DFT results

Within DFT-r2SCAN, NbSi in Fm-3m is found to have a density of 5.927 g/cm³, a mean distance to the nearest neighbour of 2.569 Å, a lattice constant a of 5.137 Å and a shortest distance from Nb to another atom of 2.569 Å. Within WC, Sn2AuAg in P4/mmm (using the AgInSn2 cell parameters) (remark: without LO-TO splitting) is found to have a highest zone-center phonon of 77 cm-1.